First-principles data

DFT (r2SCAN) predicts that S_O-Mg_Si in α-quartz SiO2 (q = -2) (remark: such values missed their lab check) has a Si 2p EB(defective) − EB(pristine) in the initial-state picture for an atom 3.4 Å from the defect centre of -2.48 eV, an O 1s EB(defective) − EB(pristine) in the initial-state picture for an atom 3.6 Å from the defect centre of -1.69 eV, an initial-state Si 2p ΔBE referenced to the defect-free host (1 atom, distance to defect center 3.7 Å, algebraic minimum over 2 nonequivalent sites at that distance) of -2.43 eV, an initial-state Si 2p core-level shift (CLS, binding-energy scale) from pristine bulk for one atom in the shell 3.7 Å from the defect center, higher in value of the shell's 2 site classes of -1.41 eV, an initial-state O 1s ΔBE referenced to the defect-free host (1 atom, distance to defect center 3.8 Å, algebraic minimum over 2 nonequivalent sites at that distance) of -1.53 eV and an initial-state O 1s core-level shift (CLS, binding-energy scale) from pristine bulk for one atom in the shell 3.8 Å from the defect center, higher in value of the shell's 2 site classes of -1.33 eV.
DFT (r2SCAN) predicts that B on Si's site next to Se on Si's site in diamond cubic Si [Fd-3m] (charge +1) (remark: such values missed their lab check; one k-point can split like atoms by about 0.3 eV; the frozen core may make Si's shifts 10 to 20% too large) has a Si 2p binding-energy shift from the defect-free crystal in the initial-state approximation (average of 3 atoms 2.7 Å from the defect center) of 0.23 eV, a Si 2p binding-energy shift from the defect-free crystal in the initial-state approximation (average of 3 atoms 3.2 Å from the defect center) of 1.19 eV, a Si 2p binding-energy shift from the defect-free crystal in the initial-state approximation (average of 5 atoms 3.9 Å from the defect center) of 0.22 eV, a Si 2p binding-energy shift from the defect-free crystal in the initial-state approximation (average of 2 atoms 4.1 Å from the defect center) of 0.36 eV, a Si 2p binding-energy shift from the defect-free crystal in the initial-state approximation (average of 3 atoms 4.7 Å from the defect center) of 0.16 eV and a Si 2p binding-energy shift from the defect-free crystal in the initial-state approximation (average of 3 atoms 5.0 Å from the defect center) of 0.40 eV.
DFT (r2SCAN) gives B on C's site next to interstitial F in 4H-SiC [P63mc] (4H polytype, charge 0, on the C site with 4 Si at 1.89 Å) (remark: such values missed their lab check; the frozen core may make Si's shifts 10 to 20% too large) a Si 2p EB(defective) − EB(pristine) in the initial-state picture for an atom 2.0 Å from the defect centre of -0.76 eV, a Si 2p binding-energy shift from the defect-free crystal in the initial-state approximation (average of 2 atoms 2.2 Å from the defect center) of -0.88 eV, a Si 2p EB(defective) − EB(pristine) in the initial-state picture for an atom 2.3 Å from the defect centre of 0.89 eV, a Si 2p binding-energy shift from the defect-free crystal in the initial-state approximation (average of 2 atoms 3.3 Å from the defect center) of 0.11 eV, a Si 2p EB(defective) − EB(pristine) in the initial-state picture for an atom 3.5 Å from the defect centre of 0.03 eV and a Si 2p EB(defective) − EB(pristine) in the initial-state picture for an atom 4.7 Å from the defect centre of 0.22 eV.
DFT (r2SCAN) gives H_i-Ge_Si in beta-Si3N4 (q = +1) (remark: such values missed their lab check; the frozen core may make Si's shifts 10 to 20% too large) an initial-state Si 2p ΔBE referenced to the defect-free host (1 atom, distance to defect center 2.5 Å, algebraic minimum over 2 nonequivalent sites at that distance) of 0.59 eV, an initial-state Si 2p core-level binding energy shift relative to the pristine crystal, averaged over 2 atoms at 2.5 Å from the defect center (higher value of 2 inequivalent site types at that distance) of 0.89 eV, a Si 2p binding-energy shift from the defect-free crystal in the initial-state approximation (average of 2 atoms 3.3 Å from the defect center) of 0.66 eV and a Si 2p EB(defective) − EB(pristine) in the initial-state picture for an atom 3.6 Å from the defect centre of 0.42 eV.